Within r2SCAN, the (110) surface of Rh4Pt5Zn in P4/mmm (5.8 Å film) is found to have a mean distance to the nearest neighbour of 2.653 Å, a distance between the film's outermost nuclei of 4.365 Å and a shortest distance between two atoms of 2.590 Å.
Co$_6$Pd(100) surface in I4/mmm, #139 (3.8 Å thick layer) was studied in r2SCAN, where its mean distance to the nearest neighbour equals 2.310 Å, its distance between the film's outermost nuclei equals 3.584 Å and its shortest distance between two atoms equals 2.163 Å.
Cr$_4$Ru(100) surface in I4/m, #87 (6.4 Å thick layer) was studied in r2SCAN, where its mean distance to the nearest neighbour equals 2.333 Å, its distance between the film's outermost nuclei equals 5.328 Å and its shortest distance between two atoms equals 2.224 Å.
The (11-20) surface of Mg2Pb2SnS5 in R3m (5.9 Å film) was studied in HSE06, where its mean distance to the nearest neighbour equals 2.508 Å, its distance between the film's outermost nuclei equals 4.341 Å and its shortest distance between two atoms equals 2.352 Å.
Within r2SCAN, the (11-20) surface of Mg2NiSi in P63/mmc (4.1 Å film) is found to have a mean distance to the nearest neighbour of 2.489 Å, a distance between the film's outermost nuclei of 2.508 Å and a shortest distance between two atoms of 2.181 Å.
Within r2SCAN, FePd$_6$Zn$_5$(100) surface in C2/m, #12 (13.0 Å thick layer) is found to have a mean distance to the nearest neighbour of 2.599 Å, a distance between the film's outermost nuclei of 11.09 Å and a shortest distance between two atoms of 2.550 Å.
Within r2SCAN, MgAg$_3$ZnGa(100) surface in P2$_1$/m, #11 (14.8 Å thick layer) is found to have a mean distance to the nearest neighbour of 2.754 Å, a distance between the film's outermost nuclei of 13.62 Å and a shortest distance between two atoms of 2.718 Å.
Within PBEsol, ZrCuSi$_2$(100) surface in P4/nmm, #129 (7.4 Å thick layer) is found to have a mean distance to the nearest neighbour of 2.452 Å, a distance between the film's outermost nuclei of 5.697 Å and a shortest distance between two atoms of 2.264 Å.
MgCd$_2$SSe$_2$(010) surface in Cmc2$_1$, #36 (7.3 Å thick layer) was studied in HSE06, where its mean distance to the nearest neighbour equals 2.491 Å, its distance between the film's outermost nuclei equals 5.385 Å and its shortest distance between two atoms equals 2.336 Å.
Within r2SCAN, the (110) surface of Rb3As2 in C2/c (12.6 Å film) is found to have a mean distance to the nearest neighbour of 3.056 Å, a distance between the film's outermost nuclei of 10.63 Å and a shortest distance between two atoms of 2.373 Å.
ordered LaNiAs$_{0.5}$P$_{0.5}$(11$\bar{2}$0) surface in P$\bar{6}$m2, #187 (8.1 Å thick layer) was studied in r2SCAN, where its mean distance to the nearest neighbour equals 2.493 Å, its distance between the film's outermost nuclei equals 6.459 Å and its shortest distance between two atoms equals 2.234 Å.
The (010) surface of Ba2MnB2O6 in C2/m (8.0 Å film) was studied in HSE06 (remark: not the ground state), where its mean distance to the nearest neighbour equals 1.656 Å, its distance between the film's outermost nuclei equals 7.644 Å and its shortest distance between two atoms equals 1.345 Å.